DFT results

Formula & Symmetry & Functional & Bulk modulus K [GPa] \\
\hline
Na2Sn3GeTe6 & C2/m & PET-OMAD-S (machine-learned potential) & 36 \\